Calculated properties

crystal	system	method	volume per atom [Å³ per atom]
Cr3Si-type SnMo3	-1% biaxial strain parallel to (001)	HISS	16